{"formula": "Ca2Co3Fe2O10", "sg": "C2", "xc": "r2SCAN", "maximum magnetic moment on an individual atom [μB]": 3.80, "μ0M [T]": 0.18, "FM stabilisation energy against the most favourable competing order [meV per magnetic atom]": -18}
{"formula": "double perovskite Sr2CrReO6", "sg": "I4/m", "lab value": "saturation moment per atom = 0.086 μB (double perovskite, 4.2 K, at 5 T, 76.7% B-site order)", "xc": "r2SCAN+rVV10", "maximum magnetic moment on an individual atom [μB]": 2.18, "μ0M [T]": 0.10, "absolute spin polarisation at the Fermi level [%]": 100}
{"formula": "LiCo2O4", "sg": "Fd-3m", "xc": "r2SCAN+rVV10", "maximum magnetic moment on an individual atom [μB]": 0.37, "μ0M [T]": 0.19, "absolute spin polarisation at the Fermi level [%]": 100, "FM stabilisation energy against the most favourable competing order [meV per magnetic atom]": 15}
{"formula": "Cu2FeTiS4", "sg": "P-4m2", "xc": "r2SCAN", "maximum magnetic moment on an individual atom [μB]": 3.37, "μ0M [T]": 0.00, "absolute spin polarisation at the Fermi level [%]": 0.0, "FM stabilisation energy against the most favourable competing order [meV per magnetic atom]": -126.1}